{"compound": "Cu3RhCl6", "space_group": "R3, rhombohedral", "method": "DFT-PBEsol", "calculated minimum direct band gap [eV]": 1.40}
{"compound": "sodium manganese dioxide", "space_group": "Pmmn, orthorhombic", "method": "r²SCAN+U", "calculated minimum direct band gap [eV]": 2.10}
{"compound": "GaNbN2", "space_group": "R3m", "method": "HSE06+D3", "calculated minimum direct band gap [eV]": 1.88, "ρ [g/cm³]": 7.42, "formation energy with respect to competing phases [meV atom⁻¹]": 323}
{"compound": "aluminum antimonate", "space_group": "P-42_1m, tetragonal", "method": "DFT-HSE06", "calculated minimum direct band gap [eV]": 3.66}
{"compound": "Rb2Ge2O3", "space_group": "I2_13, cubic", "method": "DFT-HSE06", "calculated minimum direct band gap [eV]": 2.57}
{"compound": "RbIn(OH)4", "space_group": "I-4, tetragonal", "method": "DFT-HSE06", "calculated minimum direct band gap [eV]": 5.02}
{"compound": "CdI2-type magnesium iodide", "method": "r²SCAN+rVV10", "calculated minimum direct band gap [eV]": 4.46}
{"compound": "Sc16Sn4O19F18", "space_group": "P1, triclinic", "system": "non-spin-polarized", "method": "HSE06+D3", "calculated minimum direct band gap [eV]": 2.41, "ρ [g/cm³]": 4.52}